DFT results

compound & space group & method & mean atomic volume [Å³/atom] \\
\hline
AgMgInTe3 & Cm & LDA & 32.3 \\